r2SCAN predicts that Ti4Mo3Pd [Pmmm] has a states at the Fermi level per eV per atom of its element (Ti 3d) of 0.91, a states at the Fermi level per eV per atom of its element (Mo 4d) of 1.05 and a states at the Fermi level per eV per atom of its element (Pd 4d) of 0.18.
r2SCAN+rVV10 predicts that In4Se [I4/m] has a states at the Fermi level per eV per atom of its element (In 5s) of 0.10, a states at the Fermi level per eV per atom of its element (In 5p) of 0.29 and a states at the Fermi level per eV per atom of its element (Se 4p) of 0.21.
r2SCAN gives MnCuSb2 [Amm2] a states at the Fermi level per eV per atom of its element (Mn 3d) of 0.45, a states at the Fermi level per eV per atom of its element (Cu 3d) of 0.11, a states at the Fermi level per eV per atom of its element (Sb 5s) of 0.035 and a states at the Fermi level per eV per atom of its element (Sb 5p) of 0.46.
r2SCAN gives LaPd3As2 [C2/m] a states at the Fermi level per eV per atom of its element (La 5d) of 0.44, a states at the Fermi level per eV per atom of its element (La 4f) of 0.072, a states at the Fermi level per eV per atom of its element (Pd 4d) of 0.32, a states at the Fermi level per eV per atom of its element (As 4s) of 0.023 and a states at the Fermi level per eV per atom of its element (As 4p) of 0.41.
r2SCAN+rVV10 gives Y4GeSb2Te [P2/m] a states at the Fermi level per eV per atom of its element (Y 4d) of 0.17, a states at the Fermi level per eV per atom of its element (Ge 4s) of 0.001, a states at the Fermi level per eV per atom of its element (Ge 4p) of 0.21, a states at the Fermi level per eV per atom of its element (Sb 5s) of 0.001, a states at the Fermi level per eV per atom of its element (Sb 5p) of 0.11 and a states at the Fermi level per eV per atom of its element (Te 5s) of 0.00.
r2SCAN predicts that Cr2FeIr3 [Cmmm] has a states at the Fermi level per eV per atom of its element (Cr 3d) of 0.62, a states at the Fermi level per eV per atom of its element (Fe 3d) of 0.39 and a states at the Fermi level per eV per atom of its element (Ir 5d) of 0.57.
r2SCAN gives BaRhAsF [P4/nmm] a states at the Fermi level per eV per atom of its element (Ba 5d) of 0.18, a states at the Fermi level per eV per atom of its element (Rh 4d) of 0.62, a states at the Fermi level per eV per atom of its element (As 4s) of 0.008, a states at the Fermi level per eV per atom of its element (As 4p) of 0.37 and a states at the Fermi level per eV per atom of its element (F 2p) of 0.009.
r2SCAN gives Zr4In2CP [P-3m1] a states at the Fermi level per eV per atom of its element (Zr 4d) of 0.69, a states at the Fermi level per eV per atom of its element (In 5s) of 0.025, a states at the Fermi level per eV per atom of its element (In 5p) of 0.21, a states at the Fermi level per eV per atom of its element (C 2p) of 0.044 and a states at the Fermi level per eV per atom of its element (P 3p) of 0.037.
r2SCAN+rVV10 gives La4As2PTe [P2/m] a states at the Fermi level per eV per atom of its element (La 5d) of 0.40, a states at the Fermi level per eV per atom of its element (La 4f) of 0.056, a states at the Fermi level per eV per atom of its element (As 4s) of 0.001, a states at the Fermi level per eV per atom of its element (As 4p) of 0.063, a states at the Fermi level per eV per atom of its element (P 3p) of 0.065 and a states at the Fermi level per eV per atom of its element (Te 5s) of 0.001.
r2SCAN predicts that La2Ir4SnSb3 [P-4m2] has a states at the Fermi level per eV per atom of its element (Sb 5p) of 0.30.
r2SCAN gives EuZn2As2 [P-3m1] a states at the Fermi level per eV per atom of its element (Eu 5d) of 0.094, a states at the Fermi level per eV per atom of its element (Eu 4f) of 0.22, a states at the Fermi level per eV per atom of its element (Zn 3d) of 0.002, a states at the Fermi level per eV per atom of its element (As 4s) of 0.004 and a states at the Fermi level per eV per atom of its element (As 4p) of 0.038.
r2SCAN predicts that V4MoFe [P4/mmm] has a states at the Fermi level per eV per atom of its element (V 3d) of 0.61, a states at the Fermi level per eV per atom of its element (Mo 4d) of 0.39 and a states at the Fermi level per eV per atom of its element (Fe 3d) of 0.20.
r2SCAN predicts that LaYRhGa [Amm2] has a states at the Fermi level per eV per atom of its element (La 5d) of 0.84, a states at the Fermi level per eV per atom of its element (La 4f) of 0.10, a states at the Fermi level per eV per atom of its element (Y 4d) of 0.73, a states at the Fermi level per eV per atom of its element (Rh 4d) of 0.32, a states at the Fermi level per eV per atom of its element (Ga 4s) of 0.015 and a states at the Fermi level per eV per atom of its element (Ga 4p) of 0.63.
r2SCAN gives MgCuIn [Pnma] a states at the Fermi level per eV per atom of its element (Cu 3d) of 0.073, a states at the Fermi level per eV per atom of its element (In 5s) of 0.061 and a states at the Fermi level per eV per atom of its element (In 5p) of 0.60.
r2SCAN gives Mg2GaAl2 [Cmmm] a states at the Fermi level per eV per atom of its element (Ga 4s) of 0.074, a states at the Fermi level per eV per atom of its element (Ga 4p) of 0.40 and a states at the Fermi level per eV per atom of its element (Al 3p) of 0.37.
r2SCAN predicts that MgNiIrZn [F-43m] has a states at the Fermi level per eV per atom of its element (Ni 3d) of 0.59, a states at the Fermi level per eV per atom of its element (Ir 5d) of 0.53 and a states at the Fermi level per eV per atom of its element (Zn 3d) of 0.014.
r2SCAN gives WNi5Ir4 [P-1] a states at the Fermi level per eV per atom of its element (W 5d) of 0.47, a states at the Fermi level per eV per atom of its element (Ni 3d) of 0.94 and a states at the Fermi level per eV per atom of its element (Ir 5d) of 0.95.
r2SCAN predicts that uranium oxide telluride (UOTe) [P4/nmm] has a states at the Fermi level per eV per atom of its element (U 6d) of 0.057, a states at the Fermi level per eV per atom of its element (U 5f) of 0.33, a states at the Fermi level per eV per atom of its element (O 2p) of 0.026, a states at the Fermi level per eV per atom of its element (Te 5s) of 0.013 and a states at the Fermi level per eV per atom of its element (Te 5p) of 0.25.
r2SCAN gives ZnGa4 [P4/mmm] a states at the Fermi level per eV per atom of its element (Zn 3d) of 0.018, a states at the Fermi level per eV per atom of its element (Ga 4s) of 0.072 and a states at the Fermi level per eV per atom of its element (Ga 4p) of 0.38.
r2SCAN+rVV10 predicts that La4SiSbSe2 [P2/m] has a states at the Fermi level per eV per atom of its element (La 5d) of 0.42, a states at the Fermi level per eV per atom of its element (La 4f) of 0.063, a states at the Fermi level per eV per atom of its element (Si 3p) of 0.13, a states at the Fermi level per eV per atom of its element (Sb 5s) of 0.001, a states at the Fermi level per eV per atom of its element (Sb 5p) of 0.075 and a states at the Fermi level per eV per atom of its element (Se 4p) of 0.048.
r2SCAN predicts that Mn4BiSb3 [Pmm2] has a states at the Fermi level per eV per atom of its element (Mn 3d) of 0.39, a states at the Fermi level per eV per atom of its element (Bi 6s) of 0.013, a states at the Fermi level per eV per atom of its element (Bi 6p) of 0.30, a states at the Fermi level per eV per atom of its element (Sb 5s) of 0.023 and a states at the Fermi level per eV per atom of its element (Sb 5p) of 0.32.
r2SCAN predicts that TiWMnFe [F-43m] has a states at the Fermi level per eV per atom of its element (Ti 3d) of 0.54, a states at the Fermi level per eV per atom of its element (W 5d) of 0.45, a states at the Fermi level per eV per atom of its element (Mn 3d) of 0.42 and a states at the Fermi level per eV per atom of its element (Fe 3d) of 0.58.
r2SCAN gives HfPdAu [P4/nmm] a states at the Fermi level per eV per atom of its element (Hf 5d) of 0.47, a states at the Fermi level per eV per atom of its element (Pd 4d) of 0.093 and a states at the Fermi level per eV per atom of its element (Au 5d) of 0.035.
r2SCAN+rVV10 predicts that PdGe4 [P4/nbm] has a states at the Fermi level per eV per atom of its element (Pd 4d) of 0.26, a states at the Fermi level per eV per atom of its element (Ge 4s) of 0.097 and a states at the Fermi level per eV per atom of its element (Ge 4p) of 0.32.
r2SCAN predicts that BaPdZnGa2 [I-4m2] has a states at the Fermi level per eV per atom of its element (Ba 5d) of 0.47, a states at the Fermi level per eV per atom of its element (Pd 4d) of 0.24, a states at the Fermi level per eV per atom of its element (Zn 3d) of 0.014, a states at the Fermi level per eV per atom of its element (Ga 4s) of 0.056 and a states at the Fermi level per eV per atom of its element (Ga 4p) of 0.48.
r2SCAN gives AgAu4Zn5 [P4/mmm] a states at the Fermi level per eV per atom of its element (Ag 4d) of 0.034, a states at the Fermi level per eV per atom of its element (Au 5d) of 0.053 and a states at the Fermi level per eV per atom of its element (Zn 3d) of 0.005.
r2SCAN predicts that HfCr2Al5 [I4/mmm] has a states at the Fermi level per eV per atom of its element (Hf 5d) of 0.63, a states at the Fermi level per eV per atom of its element (Cr 3d) of 0.62 and a states at the Fermi level per eV per atom of its element (Al 3p) of 0.19.
r2SCAN gives Ca5MgNi4 [C2/m] a states at the Fermi level per eV per atom of its element (Ca 3d) of 0.42 and a states at the Fermi level per eV per atom of its element (Ni 3d) of 0.65.
r2SCAN gives YAu2Si [Pnma] a states at the Fermi level per eV per atom of its element (Y 4d) of 0.47, a states at the Fermi level per eV per atom of its element (Au 5d) of 0.085 and a states at the Fermi level per eV per atom of its element (Si 3p) of 0.33.
r2SCAN predicts that Ca3AuZn3 [C2/m] has a states at the Fermi level per eV per atom of its element (Ca 3d) of 0.67, a states at the Fermi level per eV per atom of its element (Au 5d) of 0.049 and a states at the Fermi level per eV per atom of its element (Zn 3d) of 0.006.
r2SCAN predicts that Pd4AuSe [C2/c] has a states at the Fermi level per eV per atom of its element (Pd 4d) of 0.49, a states at the Fermi level per eV per atom of its element (Au 5d) of 0.16 and a states at the Fermi level per eV per atom of its element (Se 4p) of 0.63.
r2SCAN+rVV10 gives Sr5Ga2Bi6 [Pbam] a states at the Fermi level per eV per atom of its element (Sr 4d) of 0.034, a states at the Fermi level per eV per atom of its element (Ga 4s) of 0.032, a states at the Fermi level per eV per atom of its element (Ga 4p) of 0.021, a states at the Fermi level per eV per atom of its element (Bi 6s) of 0.004 and a states at the Fermi level per eV per atom of its element (Bi 6p) of 0.10.